strontium indium lead arsenide (Sr3In6PbAs5) (space group P3) (dopants on mutually distant sites) was studied in r²SCAN, where its closest separation of the Pb atom pair equals 6.609 Å.